| formula | symmetry | expt. | method | remark | result |
|---|---|---|---|---|---|
| scandium aluminum oxide (ScAlO$_{3}$) | #155 | ScAlO3 (Pnma): transverse speed of sound = 4.86 km/s (polycrystal, bulk density 4.15 g/cm3); ScAlO3 (perovskite, Pnma): longitudinal speed of sound = 10.08 km/s (isotropic aggregate) | PET-OMAD-S (machine-learned potential) | - | elastic constant C44 103.8 GPa; Poisson's ratio (Hill average) 0.284; longitudinal speed of sound in a polycrystal 9.324 km/s; transverse speed of sound in a polycrystal 5.123 km/s; elastic Debye temperature 788.1 K |
| ordered GaP$_{0.4}$Sb$_{0.6}$ | #160 | - | PET-MAD-S 1.6 (machine-learned potential) | - | elastic constant C44 31.96 GPa; Poisson's ratio (Hill average) 0.248; Vickers hardness (empirical estimate) 5.258 GPa; longitudinal speed of sound in a polycrystal 4.522 km/s; transverse speed of sound in a polycrystal 2.617 km/s; elastic Debye temperature 294.4 K |
| intermetallic HfTiCu | #123 | - | PET-OMat-S (machine-learned potential) | - | elastic constant C44 73.39 GPa; Poisson's ratio (Hill average) 0.307; longitudinal speed of sound in a polycrystal 4.421 km/s; transverse speed of sound in a polycrystal 2.331 km/s; elastic Debye temperature 301.3 K |
| Ta4InGeN2 | P-6m2 | - | PET-OMat-S (machine-learned potential) | - | elastic constant C44 104.8 GPa; Poisson's ratio (Hill average) 0.302; longitudinal speed of sound in a polycrystal 4.439 km/s; transverse speed of sound in a polycrystal 2.364 km/s; elastic Debye temperature 318.7 K |
| ordered Rb$_{0.5}$K$_{1.5}$Se | #115 | - | PET-OMAD-S (machine-learned potential) | - | elastic constant C44 5.88 GPa; Poisson's ratio (Hill average) 0.327; longitudinal speed of sound in a polycrystal 3.130 km/s; transverse speed of sound in a polycrystal 1.588 km/s; elastic Debye temperature 157.6 K |
| intermetallic MnNb$_{2}$Rh$_{3}$ | #123 | - | SevenNet-l3i5 (machine-learned potential) | not the ground state; doubtful: it relaxed to a cell whose proportions differ from the given one's by over 8% | elastic constant C44 51.94 GPa; Poisson's ratio (Hill average) 0.399; longitudinal speed of sound in a polycrystal 4.602 km/s; transverse speed of sound in a polycrystal 1.889 km/s; elastic Debye temperature 255.7 K |
| hafnium titanium carbide (HfTi$_{5}$C$_{3}$) | #157 | - | GFN1-xTB (tight binding) | - | elastic constant C44 84.51 GPa; Poisson's ratio (Hill average) 0.291 |
| LiAlSe2 | R-3m | - | PET-OMat-S (machine-learned potential) | - | elastic constant C44 17.83 GPa; Poisson's ratio (Hill average) 0.249; longitudinal speed of sound in a polycrystal 4.545 km/s; transverse speed of sound in a polycrystal 2.627 km/s; elastic Debye temperature 325.0 K |
| rubidium silver zirconium fluoride (RbAgZrF$_{6}$) | #149 | - | PET-MAD-S 1.6 (machine-learned potential) | - | elastic constant C44 10.89 GPa; Poisson's ratio (Hill average) 0.370; longitudinal speed of sound in a polycrystal 2.992 km/s; transverse speed of sound in a polycrystal 1.361 km/s; elastic Debye temperature 167.6 K |
| ordered In$_{0.6}$Al$_{0.4}$As$_{0.8}$Sb$_{0.2}$ | #160 | - | PET-OMat-S (machine-learned potential) | - | elastic constant C44 24.43 GPa; Poisson's ratio (Hill average) 0.277; Vickers hardness (empirical estimate) 3.956 GPa; longitudinal speed of sound in a polycrystal 4.202 km/s; transverse speed of sound in a polycrystal 2.335 km/s; elastic Debye temperature 254.0 K |
| SrRhCoP2 | I-4m2 | - | SevenNet-0 (machine-learned potential) | - | elastic constant C44 9.51 GPa; Poisson's ratio (Hill average) 0.383; longitudinal speed of sound in a polycrystal 4.130 km/s; transverse speed of sound in a polycrystal 1.798 km/s; elastic Debye temperature 231.0 K |
| ZrVNi2Ge4 | P4mm | - | MACE-MPA-0 (machine-learned potential) | - | elastic constant C44 79.07 GPa; Poisson's ratio (Hill average) 0.280; longitudinal speed of sound in a polycrystal 5.213 km/s; transverse speed of sound in a polycrystal 2.881 km/s; elastic Debye temperature 385.3 K |
| indium gallium phosphide (In$_{5}$GaP$_{6}$) | #156 | - | GFN1-xTB (tight binding) | - | elastic constant C44 21.60 GPa; Poisson's ratio (Hill average) 0.332; Vickers hardness (empirical estimate) 3.947 GPa; longitudinal speed of sound in a polycrystal 4.831 km/s; transverse speed of sound in a polycrystal 2.424 km/s; elastic Debye temperature 273.9 K |
| calcium beryllium nitride (CaBe$_{2}$N$_{2}$) | #140 | - | PET-OMAD-S (machine-learned potential) | - | elastic constant C44 45.08 GPa; Poisson's ratio (Hill average) 0.251; longitudinal speed of sound in a polycrystal 8.520 km/s; transverse speed of sound in a polycrystal 4.911 km/s; elastic Debye temperature 746.5 K |
| ordered CdS$_{0.8}$Te$_{0.2}$ | #160 | - | LDA | - | elastic constant C44 12.16 GPa; Poisson's ratio (Hill average) 0.386; longitudinal speed of sound in a polycrystal 3.973 km/s; transverse speed of sound in a polycrystal 1.713 km/s; elastic Debye temperature 195.1 K |
| ZnIn4P4Se | R3m | - | MACE-MPA-0 (machine-learned potential) | - | elastic constant C44 22.19 GPa; Poisson's ratio (Hill average) 0.318; longitudinal speed of sound in a polycrystal 4.634 km/s; transverse speed of sound in a polycrystal 2.392 km/s; elastic Debye temperature 268.6 K |
| intermetallic W$_{5}$Nb$_{3}$ | #115 | - | PBEsol | - | elastic constant C44 40.40 GPa; Poisson's ratio (Hill average) 0.369; longitudinal speed of sound in a polycrystal 4.884 km/s; transverse speed of sound in a polycrystal 2.227 km/s; elastic Debye temperature 292.7 K |
| strontium tin hydride (SrSnH$_{6}$) | #225 | - | PBEsol | - | elastic constant C44 4.01 GPa; Poisson's ratio (Hill average) 0.318 |
| intermetallic Sr$_{2}$MgLi | #99 | - | PET-OMAD-S (machine-learned potential) | - | elastic constant C44 10.94 GPa; Poisson's ratio (Hill average) 0.220; longitudinal speed of sound in a polycrystal 3.427 km/s; transverse speed of sound in a polycrystal 2.054 km/s; elastic Debye temperature 205.5 K |
| Pb7 S1 Te6 | #166 | - | MACE-MPA-0 (machine-learned potential) | - | elastic constant C44 30.46 GPa; Poisson's ratio (Hill average) 0.275; longitudinal speed of sound in a polycrystal 2.921 km/s; transverse speed of sound in a polycrystal 1.626 km/s; elastic Debye temperature 166.1 K |
| C5 Si2 Ta1 W2 | #156 | - | SevenNet-l3i5 (machine-learned potential) | - | elastic constant C44 30.49 GPa; Poisson's ratio (Hill average) 0.397; longitudinal speed of sound in a polycrystal 5.985 km/s; transverse speed of sound in a polycrystal 2.475 km/s; elastic Debye temperature 362.6 K |
| YScIn2N4 | R3m | - | PET-OMat-S (machine-learned potential) | - | elastic constant C44 82.10 GPa; Poisson's ratio (Hill average) 0.253; longitudinal speed of sound in a polycrystal 6.566 km/s; transverse speed of sound in a polycrystal 3.777 km/s; elastic Debye temperature 530.1 K |
| As1 Ca1 Mg2 P1 | #156 | - | PET-MAD-S 1.6 (machine-learned potential) | - | elastic constant C44 45.37 GPa; Poisson's ratio (Hill average) 0.183; longitudinal speed of sound in a polycrystal 6.197 km/s; transverse speed of sound in a polycrystal 3.858 km/s; elastic Debye temperature 449.0 K |
| B2 N1 P1 | #160 | - | PBEsol | - | elastic constant C44 174.1 GPa; Poisson's ratio (Hill average) 0.185; Vickers hardness (empirical estimate) 26.80 GPa; longitudinal speed of sound in a polycrystal 12.00 km/s; transverse speed of sound in a polycrystal 7.457 km/s; elastic Debye temperature 1192 K |